Calculated properties

r²SCAN+D3(BJ) gives 4H-tin diselenide in No. 186 a hole effective mass mh* harmonically averaged over directions of 1.179 m_0.

HSE06 gives CsRbCu2SSe in Amm2 (1 + 1 superlattice) a hole effective mass mh* harmonically averaged over directions of 0.686 m_0.

SCAN+rVV10 gives Sr3MgSe2S2 in No. 99 (periodic 2/2 multilayer) a hole effective mass mh* harmonically averaged over directions of 0.523 m_0.

r2SCAN predicts that Mg2Zn2Cd2S4TeSe in Cm (2 + 2 superlattice) has a hole effective mass mh* harmonically averaged over directions of 0.417 m_0.